Computed values

Within DFT (r2SCAN), the TiNi3/Ge (111) metal-semiconductor junction is found to have an interface energy per unit area of 0.93 J m-2.
Within DFT (r2SCAN), the ScAs/Si (110) metal-semiconductor junction is found to have an interface energy per unit area of 0.99 J m-2.
Within r2SCAN+rVV10 with HSE06 band edges, P-4m2 AlInAs2(112) [zincblende (110)] on P-4m2 AlGaAs2(100) [zincblende (110)], fit 3 (remark: not checked against measurements) is found to have a valence band lineup (AlInAs2 measured from AlGaAs2) of 0.13 eV and a conduction band lineup (AlInAs2 measured from AlGaAs2) of -0.22 eV.
Within r2SCAN+rVV10 with HSE06 band edges, R-3 La4Ti3O12(0001) on P3221 SiO2(10-10) is found to have a valence band lineup (La4Ti3O12 measured from SiO2) of 1.68 eV and a conduction band lineup (La4Ti3O12 measured from SiO2) of -1.69 eV.